HSE06 hybrid DFT predicts that H_i near the SiO2/4H-SiC interface, polar (0001) and (000-1) faces (2.4 Å into the 4H-SiC from interface 2, the C face, (000-1), of 4H-SiC against SiO2, bonded to 1 C + 1 Si at charge +1, bonded to 1 C at charge -1) (remark: one site in one model; shallow levels aren't counted) has a stable charge state in the p-type limit (EF at the top of the 4H-SiC valence band) of 1 e and a most stable charge state when EF lies at the CBM of 4H-SiC of -1 e.